Simulation summary

Compound	Case	Method	Remark	Result
hydrogen-passivated (2×1) reconstruction of the silicon (001) surface, outside the reaction site	reaction NH3(g) → NH2* + H* (dissociative adsorption) at the two atoms of one dimer (bare Si and bare Si), 2.36 nm² supercell	transition-state theory on HSE06-D3(BJ)//r2SCAN+rVV10 with a CCSD(T) cluster correction	r2SCAN+rVV10 missed its lab check on barriers	log₁₀ of the rate of crossing the barrier from the gas, per free site, in s⁻¹, at p = 1 Torr and T = 600 °C 4.6; log₁₀ of the rate of crossing the barrier from the gas, per free site, in s⁻¹, at p = 1 Torr and T = 800 °C 4.3; log₁₀ of the rate of crossing the barrier from the gas, per free site, in s⁻¹, at p = 1 Torr and T = 1000 °C 4.1; log10 k (s⁻¹) for barrier crossing from the adsorbed state, 400 °C 6.7; log10 k (s⁻¹) for barrier crossing from the adsorbed state, 600 °C 8.1; log10 k (s⁻¹) for barrier crossing from the adsorbed state, 800 °C 9.0
amorphous SiO2 with 4.1 Si-CH3 per nm²	etch step (*O)3Si(CH3) + HF(g) → (*O)3SiF + CH4(g) (HF replacing CH3), at a site where one Si atom starts bonded to O at 1.62, O at 1.64, O at 1.67, C at 1.85 Å, 1.45 nm² cell	transition-state theory on r2SCAN+rVV10	this method missed its lab check on barriers; may include the release of crowding strain; one patch of a glass that a learned potential made; one site of one small amorphous model	log10 of the rate per vacant site in s⁻¹ for barrier crossing from the gas phase, 1 Torr and 25 °C -19.5; log10 of the rate per vacant site in s⁻¹ for barrier crossing from the gas phase, 1 Torr and 250 °C -10.2; log10 of the rate per vacant site in s⁻¹ for barrier crossing from the gas phase, 1 Torr and 600 °C -5.2; log10 k (k in s⁻¹) at 25 °C, starting from the adsorbed state -16.6; log10 k (k in s⁻¹) at 250 °C, starting from the adsorbed state -4.6; log10 k (k in s⁻¹) at 600 °C, starting from the adsorbed state 1.8